Computed values

compound; space group; theory; calculated band gap [eV]
ordered Mg0.5Cd0.5Ag; Fm-3m, #225; N12-SX; 0.00
Al3Zn2Sn; P4/mmm; r²SCAN+SOC; 0.00